Lu6MnTl2 (P-62m, hexagonal) by r2SCAN meta-GGA => average volume per atom 26.0 A^3/atom
BaBiCsSnTe5 (Cmc2_1, orthorhombic) by r²SCAN+rVV10 => crystal density 5.74 g/cm^3, energy relative to the most stable decomposition products 25 meV/atom, E_coh 3.25 eV/atom